Simulation summary

With PBEsol, we obtain for neutral Ti on the Si site (Ti_Si) (site 2 of 3) in monoclinic GeSi3Ti4 (P2/m) (supercell of 32 atoms) an average outward displacement of the defect's nearest neighbors of -0.003 Å and a displacement d_max of the most displaced host atom of 0.167 Å.

Calculations on MnP-type PdSn with r2SCAN yield an E_f of -0.51 eV per atom.